Calculations on rhombohedral Hf2TaNbV8 (space group R3m) with PBEsol (remark: doubtful: it includes the strain energy of another functional's geometry) yield a mixing energy relative to HfTaV4 and HfNbV4 in the R-3m structure of 0.426 meV/atom.